1. Mg3V5B12 [Pmm2]: DFT (r2SCAN) mass density 4.29 g/cm^3, E_compound − E_competing phases 126 meV per atom, cohesive energy Ec 5.63 eV per atom, N(EF) 0.25 per eV per atom
2. IrCa3O [#221]: DFT (r2SCAN) mass density 5.53 g/cm^3, E_compound − E_competing phases 159 meV per atom, cohesive energy Ec 4.58 eV per atom, N(EF) 0.41 per eV per atom
3. Al3FePr3Si2 [#189]: DFT (r2SCAN) mass density 5.35 g/cm^3, N(EF) 0.259 per eV per atom
4. ordered Cs0.5Li0.5H [#64]: DFT (r2SCAN) mass density 3.03 g/cm^3, E_compound − E_competing phases -7 meV per atom, cohesive energy Ec 2.10 eV per atom
5. CuSbI [#164]: r2SCAN+D4 mass density 5.75 g/cm^3, E_compound − E_competing phases 74 meV per atom
6. Sn2Ga3Rh2Ru2 [#65]: DFT (r2SCAN) mass density 10.03 g/cm^3, E_compound − E_competing phases 82 meV per atom, cohesive energy Ec 4.68 eV per atom, N(EF) 0.30 per eV per atom
7. In2O5C [#8]: DFT (r2SCAN) mass density 5.93 g/cm^3, E_compound − E_competing phases 125 meV per atom, cohesive energy Ec 4.85 eV per atom
8. La2Li3P3 [#166]: r2SCAN+rVV10 mass density 4.01 g/cm^3, cohesive energy Ec 4.32 eV per atom
9. IrTeI [#59]: r2SCAN+rVV10 mass density 8.66 g/cm^3, E_compound − E_competing phases 35 meV per atom, cohesive energy Ec 4.07 eV per atom, N(EF) 0.13 per eV per atom
10. RuThSi2 [#63]: DFT (r2SCAN) mass density 8.75 g/cm^3, E_compound − E_competing phases -22 meV per atom, cohesive energy Ec 6.29 eV per atom, N(EF) 0.34 per eV per atom
11. WTi2C3 [#12]: DFT (r2SCAN) mass density 8.62 g/cm^3, cohesive energy Ec 7.40 eV per atom, N(EF) 0.30 per eV per atom
12. VZrGe [#139]: r2SCAN+rVV10 mass density 7.10 g/cm^3, N(EF) 0.48 per eV per atom